{"compound": "rhombohedral BaS", "space_group": "R3m", "experiment": "BaS (cubic, Fm-3m): density 4.25 g/cm³ (298 K)", "method": "hybrid DFT (HSE06)", "ρ_calc [g/cc]": 4.302, "mean NN distance [Å]": 3.188, "unit cell dimension a [Å]": 4.423, "length of lattice vector c [Å]": 23.16, "S-site bond length averaged over the 6 nearest neighbours [Å]": 3.201}
{"compound": "tetragonal ScGa2AlN4", "space_group": "I-4", "method": "DFT (PBEsol)", "ρ_calc [g/cc]": 4.694, "mean NN distance [Å]": 1.940, "unit cell dimension a [Å]": 4.553, "length of lattice vector c [Å]": 9.127, "Ga-site bond length averaged over the 4 nearest neighbours [Å]": 1.964}
{"compound": "orthorhombic BaSn3Te4", "space_group": "Cmmm", "method": "DFT (r2SCAN)", "ρ_calc [g/cc]": 5.876, "mean NN distance [Å]": 3.229, "unit cell dimension a [Å]": 9.329, "lattice parameter b [Å]": 13.14, "length of lattice vector c [Å]": 4.629, "Sn-site bond length averaged over the 6 nearest neighbours [Å]": 3.250}
{"compound": "SrMgCu2As2", "space_group": "P-3m1", "method": "DFT (PBEsol)", "ρ_calc [g/cc]": 5.789, "mean NN distance [Å]": 2.596, "unit cell dimension a [Å]": 4.148, "length of lattice vector c [Å]": 7.484, "Mg-site bond length averaged over the 12 nearest neighbours [Å]": 2.846}
{"compound": "KNO2", "space_group": "Imm2", "experiment": "KNO2 (phase not stated): density 1.915 g/cm³ (specific gravity)", "method": "hybrid DFT (HSE06)", "ρ_calc [g/cc]": 1.853, "mean NN distance [Å]": 1.637, "unit cell dimension a [Å]": 4.141, "lattice parameter b [Å]": 5.815, "length of lattice vector c [Å]": 6.336, "K-site bond length averaged over the 7 nearest neighbours [Å]": 2.864}
{"compound": "Ba2GeO4", "space_group": "I4/mmm", "experiment": "Ba2GeO4 (orthorhombic, Pnma): density 5.71 g/cm³", "method": "DFT (r2SCAN)", "ρ_calc [g/cc]": 6.567, "mean NN distance [Å]": 2.153, "unit cell dimension a [Å]": 3.993, "length of lattice vector c [Å]": 13.05, "Ge-site bond length averaged over the 6 nearest neighbours [Å]": 1.954}
{"compound": "tetragonal Nb2VZn", "space_group": "P4/mmm", "method": "DFT (r2SCAN)", "ρ_calc [g/cc]": 7.923, "mean NN distance [Å]": 2.731, "unit cell dimension a [Å]": 3.248, "length of lattice vector c [Å]": 6.002, "Nb-site bond length averaged over the 14 nearest neighbours [Å]": 2.925}
{"compound": "hexagonal TaPdGe", "space_group": "P-6m2", "method": "DFT (r2SCAN)", "ρ_calc [g/cc]": 12.72, "mean NN distance [Å]": 2.629, "unit cell dimension a [Å]": 4.328, "length of lattice vector c [Å]": 2.896, "Ta-site bond length averaged over the 14 nearest neighbours [Å]": 2.889}
{"compound": "orthorhombic NbCu2", "space_group": "Immm", "method": "DFT (r2SCAN)", "ρ_calc [g/cc]": 8.858, "mean NN distance [Å]": 2.612, "unit cell dimension a [Å]": 2.631, "lattice parameter b [Å]": 3.957, "length of lattice vector c [Å]": 7.922, "Cu-site bond length averaged over the 12 nearest neighbours [Å]": 2.689}
{"compound": "tetragonal Cs2CdZrO4", "space_group": "I-4", "method": "DFT (r2SCAN)", "ρ_calc [g/cc]": 5.074, "mean NN distance [Å]": 2.273, "unit cell dimension a [Å]": 6.355, "length of lattice vector c [Å]": 8.647, "Cs-site bond length averaged over the 4 nearest neighbours [Å]": 3.074}
{"compound": "cubic Rh3Sn", "space_group": "Pm-3m", "method": "DFT (r2SCAN)", "ρ_calc [g/cc]": 11.75, "mean NN distance [Å]": 2.774, "unit cell dimension a [Å]": 3.923, "Rh-site bond length averaged over the 12 nearest neighbours [Å]": 2.774}
{"compound": "hexagonal ZrV2B6", "space_group": "P6/mmm", "method": "DFT (r2SCAN)", "ρ_calc [g/cc]": 5.486, "mean NN distance [Å]": 1.924, "unit cell dimension a [Å]": 5.282, "length of lattice vector c [Å]": 3.232, "Zr-site bond length averaged over the 12 nearest neighbours [Å]": 2.416}